Relaxed structures from a DFT study of B on Ga's site at the Ga core of the 90° Shockley partial in GaAs (F-43m)

They can include metastable forms and reference structures, such as a clean host or a free molecule. Learned potentials proposed many of the starting structures, and made any amorphous part.

The defect in the dipole's cell (As288BGa287, charge +2), relaxed in r2SCAN:
576
Lattice="19.6274 -19.6999 0.0151 21.968 19.6999 -0.0305 0 0 16.0337" pbc="T T T"
Ga 17.999 -12.705 0.007
As 10.983 -10.252 0.02
As 17.969 -10.246 0.009
Ga 20.288 -9.431 0.007
As 20.325 -6.974 0.013
As 27.205 -7 0.003
Ga 22.642 -6.153 0.008
Ga 29.507 -6.205 0.024
Ga 8.618 -6.104 0.012
Ga 15.705 -6.138 0.006
As 15.832 -3.679 0.006
As 22.764 -3.694 0.009
As 29.562 -3.748 0.017
As 8.541 -3.627 0.001
Ga 3.819 -2.87 0.004
Ga 18.194 -2.867 0.012
Ga 25.085 -2.868 -0.001
As 3.503 -0.411 0.018
As 18.527 -0.422 0.012
Ga 20.854 0.423 -0.008
As 35.447 2.828 -0.001
As 21.147 2.871 0.006
As 14.383 2.998 0.029
Ga 23.48 3.708 0
Ga 37.757 3.716 -0.019
Ga 16.665 3.761 0.021
As 30.604 6.103 0.03
As 16.721 6.191 0.019
As 23.589 6.164 0.002
Ga 12.15 6.991 -0.003
Ga 19.017 6.996 0.006
Ga 25.92 6.978 0.004
Ga 32.939 6.957 -0.003
As 12.139 9.415 -0.004
As 19.03 9.441 0.007
As 25.957 9.442 -0.002
Ga 14.436 10.206 0.034
Ga 21.328 10.267 -0.004
Ga 28.283 10.267 0.008
As 21.287 12.722 -0.011
As 28.265 12.74 -0.011
Ga 16.691 13.464 -0.007
Ga 23.59 13.544 -0.016
Ga 18.851 16.799 -0.025
Ga 30.588 3.617 0.085
As 14.407 12.643 0.073
Ga 31.872 -3.019 0.217
Ga 13.925 0.616 0.313
As 32.429 -0.628 0.724
Ga 11.69 0.628 1.349
As 34.724 -0.617 1.736
Ga 12.179 -6.04 1.944
As 12.242 -3.546 1.852
Ga 24.326 0.422 1.94
Ga 39.283 0.437 1.95
As 10.989 2.93 1.935
Ga 8.715 6.998 1.942
As 21.98 19.278 1.946
As 16.986 -16.81 2.002
Ga 19.288 -15.979 2.002
As 19.171 -13.528 2.006
As 26.051 -13.495 1.982
Ga 14.471 -12.74 2.015
Ga 21.474 -12.709 2.002
As 14.467 -10.256 2.013
As 21.439 -10.256 2.007
As 28.315 -10.271 1.987
Ga 30.62 -9.507 2.009
Ga 9.819 -9.39 2.026
Ga 16.801 -9.428 2.016
Ga 23.741 -9.432 2.005
As 30.608 -7.082 2.013
As 16.84 -6.959 2.026
As 23.769 -6.981 2.01
As 9.835 -6.893 2.013
Ga 19.178 -6.15 2.019
Ga 26.075 -6.179 2.005
As 5.042 -3.663 2.013
As 19.305 -3.69 2.029
As 26.166 -3.723 2.004
Ga 35.106 -3.036 2.006
Ga 21.644 -2.859 2.012
Ga 28.469 -2.936 2.017
Ga 7.364 -2.788 2.04
Ga 14.691 -2.812 1.994
As 28.787 -0.479 1.954
As 21.968 -0.411 1.995
Ga 4.691 0.434 2.011
As 4.245 2.873 1.98
As 17.731 2.871 2.022
As 24.64 2.869 1.994
Ga 34.156 3.575 2.005
Ga 20.034 3.703 2.015
Ga 27.012 3.667 2.001
Ga 6.484 3.775 1.965
Ga 13.229 3.834 1.995
As 27.092 6.138 2.002
As 34.103 6.076 1.992
As 13.283 6.247 2.017
As 20.137 6.157 2.01
Ga 29.439 6.942 2.039
Ga 15.589 6.993 2.023
Ga 22.445 6.989 2.007
As 15.589 9.425 2.033
As 22.479 9.448 2.002
As 29.467 9.432 2.011
Ga 17.88 10.245 2.013
Ga 24.794 10.273 1.999
As 17.837 12.691 2.008
As 24.77 12.736 1.99
Ga 20.122 13.526 1.994
Ga 27.088 13.571 1.994
As 20.01 15.98 1.977
Ga 22.289 16.819 1.969
Ga 32.893 -6.303 2.119
As 15.235 -0.407 2.093
As 7.103 -0.323 2.104
Ga 17.52 0.416 2.053
As 31.71 2.77 2.138
As 32.855 -3.872 2.242
Ga 31.032 0.395 2.455
As 11.761 -0.374 3.645
Ga 11.184 -2.761 3.921
As 38.081 -0.427 3.892
Ga 27.641 0.401 3.909
Ga 35.695 0.418 3.869
Ga 9.857 3.825 3.94
As 9.855 6.245 3.948
As 20.441 -16.821 4.002
Ga 22.726 -15.988 4.002
As 15.675 -13.533 4.015
As 22.62 -13.54 4.004
Ga 17.998 -12.71 4.01
Ga 24.906 -12.711 4
As 10.983 -10.259 4.023
As 17.97 -10.251 4.017
As 24.867 -10.271 4.007
Ga 27.164 -9.482 3.995
Ga 13.302 -9.378 4.007
Ga 20.289 -9.436 4.013
As 27.162 -7.05 4.007
As 20.325 -6.979 4.02
As 13.321 -6.885 3.99
Ga 29.47 -6.335 4.016
Ga 22.64 -6.155 4.015
Ga 15.681 -6.109 4.03
Ga 8.671 -6.01 4.02
As 29.461 -3.922 4.005
As 36.24 -3.766 4.029
As 22.757 -3.699 4.015
As 15.778 -3.643 4.046
As 8.699 -3.497 4.016
Ga 3.789 -2.876 3.999
Ga 25.074 -2.883 4.008
Ga 18.163 -2.849 4.032
As 3.463 -0.419 3.956
As 25.339 -0.428 3.985
Ga 1.137 0.427 3.958
Ga 20.878 0.421 4.038
As 28.149 2.825 4.029
As 14.299 2.871 3.973
As 21.16 2.871 4.016
As 35.419 2.861 3.991
As 7.58 3.006 3.976
Ga 16.595 3.69 4.016
Ga 23.493 3.701 4.004
Ga 37.755 3.708 3.971
As 16.691 6.142 4.022
As 23.601 6.163 4.005
Ga 32.941 6.945 4.005
Ga 12.147 7.026 4.014
Ga 18.992 6.965 4.013
Ga 25.931 6.985 4.003
As 12.136 9.448 4.017
As 19.018 9.416 4.011
As 25.973 9.455 3.999
Ga 14.446 10.199 4.044
Ga 21.316 10.251 4.006
Ga 28.303 10.295 4.007
As 21.277 12.707 3.997
As 28.308 12.782 3.993
Ga 16.693 13.483 4.019
Ga 23.578 13.532 3.99
As 23.462 15.988 3.974
Ga 18.853 16.82 3.973
As 18.529 -0.408 4.098
Ga 14.059 0.401 4.062
Ga 30.571 3.61 4.133
As 30.598 6.097 4.071
As 14.427 12.626 4.082
Ga 31.669 -3.045 4.246
Ga 8.076 0.619 4.231
As 31.152 -0.641 4.774
Ga 10.301 0.616 5.306
As 28.849 -0.628 5.767
As 34.782 -0.479 5.919
Ga 39.245 0.423 5.906
As 10.951 2.927 5.904
As 21.971 19.283 5.923
As 16.96 -16.821 6.007
Ga 19.27 -15.99 6.006
As 19.161 -13.536 6.015
As 26.045 -13.496 6.016
Ga 14.505 -12.686 6.02
Ga 21.467 -12.718 6.011
As 21.433 -10.265 6.018
As 28.312 -10.252 6.005
As 14.477 -10.211 6.016
Ga 30.615 -9.478 6.035
Ga 9.817 -9.398 6.026
Ga 16.813 -9.414 6.021
Ga 23.735 -9.444 6.013
As 30.607 -7.052 6.043
As 16.847 -6.954 6.025
As 23.757 -6.997 6.02
As 9.828 -6.905 6.021
Ga 26.066 -6.217 6.02
Ga 19.184 -6.148 6.025
Ga 12.171 -6.048 6.018
As 26.13 -3.769 6.019
As 4.996 -3.708 5.997
As 19.307 -3.691 6.03
As 12.222 -3.558 6.021
Ga 28.427 -3.033 5.992
Ga 21.647 -2.864 6.023
Ga 35.082 -2.943 6.016
Ga 7.298 -2.824 5.987
As 6.734 -0.41 6.001
As 21.97 -0.417 6.043
Ga 4.459 0.422 6.003
Ga 24.297 0.433 6.013
As 4.228 2.881 5.994
As 17.701 2.865 6.025
As 24.62 2.878 6.018
Ga 13.242 3.722 5.976
Ga 20.021 3.689 6.016
Ga 26.977 3.694 6.006
Ga 34.238 3.693 6.034
Ga 6.482 3.771 5.991
As 20.128 6.146 6.017
As 13.267 6.166 6
As 27.079 6.155 6.015
As 34.156 6.157 6.008
Ga 8.705 7.018 5.961
Ga 15.566 6.964 6.025
Ga 22.44 6.974 6.009
Ga 29.422 6.968 6.048
As 15.58 9.403 6.044
As 22.472 9.432 6.008
As 29.458 9.446 6.019
Ga 17.875 10.222 6.015
Ga 24.786 10.251 6.003
As 17.842 12.667 6.011
As 24.751 12.711 5.993
Ga 20.119 13.527 5.999
Ga 27.065 13.535 5.988
As 20.006 15.985 5.982
Ga 22.286 16.823 5.975
Ga 32.903 -6.289 6.096
Ga 14.636 -2.79 6.071
Ga 17.328 0.424 6.089
As 32.87 -3.857 6.174
As 14.93 -0.341 6.211
As 31.912 2.824 6.151
Ga 32.554 0.442 6.458
As 10.171 -0.383 7.628
Ga 10.814 -2.768 7.932
As 25.505 -0.428 7.947
Ga 27.899 0.414 7.902
Ga 35.934 0.391 7.875
Ga 9.86 3.806 7.889
As 20.427 -16.823 8.013
Ga 22.712 -15.986 8.003
As 15.679 -13.525 8.023
As 22.622 -13.534 8.016
Ga 18 -12.704 8.023
Ga 24.904 -12.679 8.009
As 10.981 -10.247 8.036
As 17.969 -10.245 8.026
As 24.882 -10.24 8.021
Ga 27.191 -9.457 8.022
Ga 13.305 -9.387 8.03
Ga 20.289 -9.431 8.023
As 20.325 -6.974 8.029
As 27.208 -7.007 8.029
As 13.335 -6.899 8.024
Ga 22.643 -6.154 8.026
Ga 29.508 -6.207 8.043
Ga 8.594 -6.131 8.021
Ga 15.694 -6.128 8.035
As 36.23 -3.794 8.003
As 8.505 -3.669 8.005
As 15.81 -3.669 8.043
As 22.764 -3.695 8.027
As 29.564 -3.75 8.034
Ga 3.796 -2.888 8.007
Ga 18.176 -2.864 8.04
Ga 25.086 -2.87 8.017
As 3.401 -0.435 8.015
As 38.233 -0.435 7.95
Ga 1.07 0.418 8
Ga 7.887 0.432 7.951
Ga 20.826 0.421 8.029
As 35.447 2.827 8.016
As 7.629 2.894 7.964
As 21.136 2.867 8.028
As 28.188 2.853 7.986
As 14.36 2.995 8.018
Ga 23.473 3.703 8.02
Ga 37.756 3.716 7.997
Ga 16.65 3.75 8.028
As 30.604 6.105 8.046
As 9.845 6.223 7.959
As 16.713 6.183 8.031
As 23.583 6.157 8.02
Ga 12.148 6.992 7.993
Ga 19.009 6.988 8.021
Ga 25.914 6.97 8.02
Ga 32.941 6.96 8.014
As 12.139 9.416 8.008
As 19.024 9.434 8.023
As 25.948 9.431 8.014
Ga 14.436 10.209 8.047
Ga 21.322 10.258 8.012
Ga 28.273 10.251 8.023
As 21.277 12.713 8.005
As 28.245 12.717 8.002
Ga 16.692 13.465 8.008
Ga 23.578 13.532 7.997
As 23.463 15.988 7.983
Ga 18.851 16.799 7.99
As 18.485 -0.417 8.064
Ga 30.59 3.618 8.102
As 14.408 12.645 8.089
Ga 31.875 -3.019 8.235
Ga 13.937 0.608 8.307
As 32.434 -0.629 8.741
Ga 11.636 0.722 9.207
As 34.729 -0.619 9.753
As 10.985 2.98 9.876
Ga 6.486 3.757 9.934
As 16.981 -16.814 10.021
Ga 19.282 -15.98 10.02
As 19.169 -13.53 10.023
As 26.049 -13.511 10.004
Ga 14.47 -12.739 10.029
Ga 21.471 -12.709 10.018
As 14.466 -10.254 10.026
As 21.439 -10.257 10.024
As 28.319 -10.296 10.025
Ga 30.619 -9.517 10.027
Ga 9.82 -9.392 10.043
Ga 16.801 -9.429 10.033
Ga 23.741 -9.433 10.024
As 30.608 -7.09 10.032
As 16.84 -6.96 10.043
As 23.771 -6.983 10.027
As 9.828 -6.893 10.027
Ga 19.178 -6.153 10.036
Ga 26.078 -6.182 10.025
Ga 12.156 -5.986 10.002
As 4.999 -3.703 10.026
As 19.305 -3.692 10.044
As 26.169 -3.725 10.021
As 12.186 -3.459 9.953
Ga 35.107 -3.039 10.024
Ga 7.324 -2.885 10.047
Ga 21.644 -2.861 10.028
Ga 28.472 -2.937 10.034
Ga 14.651 -2.809 10.031
As 28.792 -0.48 9.968
As 6.897 -0.43 9.995
As 21.966 -0.413 10.014
Ga 4.524 0.426 10
Ga 24.325 0.422 9.956
Ga 39.269 0.433 9.978
As 4.234 2.877 9.995
As 17.705 2.868 10.041
As 24.638 2.868 10.011
Ga 34.156 3.575 10.022
Ga 20.02 3.696 10.035
Ga 27.012 3.667 10.017
Ga 13.235 3.855 9.986
As 20.126 6.15 10.028
As 27.091 6.136 10.018
As 34.102 6.076 10.009
As 13.279 6.259 10.022
Ga 8.722 6.966 9.988
Ga 15.588 6.994 10.034
Ga 22.437 6.98 10.024
As 15.587 9.424 10.048
As 22.469 9.437 10.019
As 29.465 9.43 10.028
Ga 17.878 10.242 10.029
Ga 24.784 10.256 10.016
As 17.834 12.688 10.025
As 24.75 12.716 10.007
Ga 20.118 13.522 10.012
Ga 27.066 13.537 10.008
As 20.004 15.976 9.996
Ga 22.282 16.814 9.987
As 21.96 19.272 9.983
Ga 32.892 -6.307 10.136
Ga 17.444 0.419 10.106
Ga 29.439 6.941 10.056
As 15.113 -0.394 10.174
As 31.711 2.77 10.154
As 32.855 -3.876 10.259
Ga 31.036 0.394 10.471
As 38.076 -0.431 11.921
Ga 27.646 0.402 11.922
Ga 35.691 0.416 11.891
As 20.44 -16.822 12.022
Ga 22.723 -15.984 12.018
As 15.675 -13.538 12.028
As 22.616 -13.539 12.023
Ga 17.997 -12.714 12.026
Ga 24.903 -12.716 12.016
As 10.982 -10.26 12.041
As 17.971 -10.256 12.031
As 24.868 -10.275 12.025
Ga 27.167 -9.489 12.021
Ga 13.303 -9.385 12.02
Ga 20.289 -9.439 12.029
As 27.163 -7.056 12.028
As 20.328 -6.983 12.033
As 13.325 -6.89 12.003
Ga 29.47 -6.339 12.034
Ga 22.642 -6.156 12.029
Ga 15.684 -6.11 12.047
Ga 8.663 -6.039 12.035
As 29.461 -3.925 12.022
As 36.237 -3.773 12.048
As 22.761 -3.701 12.028
As 8.675 -3.527 12.031
Ga 3.781 -2.894 12.022
Ga 18.164 -2.854 12.046
Ga 25.077 -2.881 12.021
Ga 11.103 -2.653 12.042
As 3.442 -0.434 12.006
As 25.346 -0.428 11.996
Ga 1.117 0.424 11.998
Ga 20.869 0.42 12.05
Ga 7.566 0.633 12.021
As 28.151 2.825 12.044
As 14.274 2.906 11.991
As 21.155 2.869 12.031
As 35.417 2.859 12.009
As 7.607 3.017 11.987
Ga 9.945 3.684 11.954
Ga 16.598 3.695 12.043
Ga 23.49 3.7 12.019
Ga 37.753 3.704 11.988
As 9.867 6.137 11.994
As 16.682 6.144 12.04
As 23.597 6.16 12.022
Ga 32.941 6.944 12.022
Ga 12.139 7.001 12.032
Ga 18.988 6.963 12.033
Ga 25.928 6.981 12.02
As 12.126 9.427 12.036
As 19.013 9.413 12.029
As 25.969 9.45 12.017
Ga 21.312 10.247 12.025
Ga 28.299 10.286 12.024
As 21.272 12.703 12.016
As 28.298 12.771 12.009
Ga 16.688 13.476 12.038
Ga 23.573 13.525 12.009
As 23.453 15.981 11.995
Ga 18.85 16.816 11.993
As 15.78 -3.643 12.059
As 18.512 -0.41 12.114
As 11.402 -0.162 12.05
Ga 13.923 0.475 12.136
Ga 30.572 3.609 12.149
As 30.598 6.097 12.089
Ga 14.439 10.185 12.062
As 14.421 12.614 12.1
Ga 31.669 -3.047 12.263
As 31.153 -0.643 12.79
As 28.85 -0.628 13.782
B 10.931 0.689 13.835
As 34.777 -0.482 13.939
Ga 39.247 0.424 13.934
As 16.962 -16.821 14.025
Ga 19.272 -15.99 14.026
As 19.159 -13.537 14.033
As 26.052 -13.497 14.027
Ga 14.507 -12.696 14.032
Ga 21.464 -12.718 14.031
As 21.431 -10.265 14.035
As 28.319 -10.279 14.021
As 14.483 -10.227 14.023
Ga 9.818 -9.401 14.046
Ga 16.816 -9.422 14.034
Ga 23.732 -9.444 14.028
As 16.856 -6.962 14.034
As 23.756 -6.996 14.035
As 9.83 -6.906 14.04
Ga 19.19 -6.152 14.037
Ga 26.062 -6.211 14.033
Ga 12.178 -6.075 14.03
As 26.128 -3.764 14.034
As 5.001 -3.702 14.022
As 19.317 -3.697 14.037
As 12.249 -3.588 14.014
Ga 28.426 -3.032 14.007
Ga 7.32 -2.876 14.003
Ga 21.654 -2.866 14.034
Ga 35.079 -2.946 14.034
As 21.984 -0.419 14.043
Ga 4.52 0.43 14.007
Ga 24.306 0.435 14.02
As 10.982 2.737 13.975
As 4.242 2.882 14.005
As 17.7 2.864 14.047
As 24.622 2.879 14.031
Ga 13.273 3.717 14.032
Ga 20.022 3.689 14.033
Ga 26.979 3.695 14.022
Ga 6.491 3.773 14.034
As 20.128 6.147 14.034
As 13.25 6.157 14.029
As 27.08 6.156 14.032
As 34.155 6.155 14.025
Ga 8.724 6.984 13.987
Ga 15.561 6.952 14.049
Ga 22.442 6.975 14.026
As 22.474 9.434 14.026
As 29.458 9.446 14.037
Ga 17.871 10.216 14.034
Ga 24.79 10.254 14.021
As 17.84 12.662 14.029
As 24.756 12.716 14.012
Ga 20.118 13.526 14.018
Ga 27.072 13.537 14.01
As 20.007 15.985 14.001
Ga 22.288 16.822 13.998
As 21.976 19.283 13.965
Ga 30.614 -9.486 14.054
As 30.605 -7.059 14.061
Ga 32.901 -6.294 14.113
Ga 14.649 -2.78 14.082
As 6.871 -0.421 14.051
Ga 17.313 0.421 14.102
Ga 34.235 3.691 14.052
Ga 29.423 6.968 14.066
As 15.573 9.393 14.064
As 32.868 -3.861 14.192
As 14.9 -0.323 14.228
As 31.91 2.823 14.168
Ga 32.551 0.441 14.476
As 10.312 -0.296 15.537
Ga 10.867 -2.759 15.883
Ga 27.898 0.414 15.918
Ga 35.929 0.392 15.892
As 20.439 -16.822 16.027
Ga 22.725 -15.99 16.031
As 15.679 -13.525 16.04
As 22.625 -13.536 16.031
Ga 24.904 -12.678 16.027
As 24.882 -10.238 16.031
Ga 13.315 -9.417 16.035
Ga 27.188 -9.447 16.024
As 13.357 -6.942 16.017
As 36.23 -3.795 16.02
As 25.504 -0.426 15.962
As 38.227 -0.436 15.97
Ga 1.134 0.424 16.015
Ga 7.995 0.505 16.013
As 7.641 2.931 16.006
As 28.187 2.853 16.003
Ga 9.913 3.743 15.977
As 9.867 6.177 15.975
As 23.482 16.002 16.002
